DFT results

## Cu2Au2Ga [Cmc21]
r²SCAN results
nearest neighbours (Cu–Cu): 2.52 Å
nearest neighbours (Cu–Ga): 2.55 Å
nearest neighbours (Cu–Au): 2.56 Å